Calculated properties

Crystal & Symmetry & Functional & ΔH$_{f}$ [eV/atom] \\
\hline
cadmium cyanamide & P6$_{3}$/mmc, no. 194 & r2SCAN+D4 & -0.04 \\
tungsten sulfoselenide & P$\bar{3}$m1, no. 164 & r2SCAN+rVV10 & -0.75 \\
BiGaO$_{3}$ & Amm2, no. 38 & DFT (r2SCAN) & -1.65 \\
BaPr$_{3}$Cu$_{4}$ & R$\bar{3}$m, no. 166 & r2SCAN+rVV10 & -0.10 \\
WRe & P4$_{2}$/mmc, no. 131 & DFT (r2SCAN) & 0.07 \\
La$_{2}$Pd$_{4}$Al$_{5}$ & Fmmm, no. 69 & DFT (r2SCAN) & -0.85 \\
Hf3B2C2 & R-3m & DFT (r2SCAN) & -1.06 \\
SrPd$_{2}$Al$_{2}$ & I4/mmm, no. 139 & DFT (PBEsol) & -0.69 \\
La$_{2}$Sc$_{2}$O & P4/mmm, no. 123 & DFT (r2SCAN) & -1.28 \\
Ti$_{4}$P$_{3}$S & P$\bar{3}$m1, no. 164 & DFT (r2SCAN) & -1.35 \\
Mo$_{3}$SBr$_{3}$ & R$\bar{3}$, no. 148 & DFT (r2SCAN) & -0.46 \\
Y2Te3S2 & Cmcm & DFT (r2SCAN) & -1.41 \\
ScTi2B6 & P6/mmm & DFT (r2SCAN) & -1.05 \\
InMo$_{3}$Te$_{3}$ & P6$_{3}$/m, no. 176 & r2SCAN+rVV10 & -0.28 \\
TlPbF3 & Pm-3m & r2SCAN+rVV10 & -2.16 \\
ClK2NaSe2Te & No. 38 & r2SCAN+rVV10 & -1.26 \\